Simulation summary

Compound; Symmetry; Case; Functional; Transition level above valence band (+2/+1) [eV]; Transition level below conduction band (+2/+1) [eV]
magnesium oxide (MgO); Fm-3m; Nb_{Mg} defect, total magnetization (μB): 1 for q = +2, 2 for q = +1; DD-r2SCAN; 4.56; 4.06